[r²SCAN] ordered MgZn0.5Cd0.5In (P-4m2) (remark: doubtful: the cell and its end members may not have kept one structure): alloy formation enthalpy from the F-43m parent compounds MgZnIn and MgCdIn = -1.978 meV per atom
[vdW-DF-cx] ordered MgZn0.75Cd0.25In (P-43m) (remark: doubtful: it includes the strain energy of another functional's geometry): alloy formation enthalpy from the F-43m parent compounds MgZnIn and MgCdIn = 1.689 meV per atom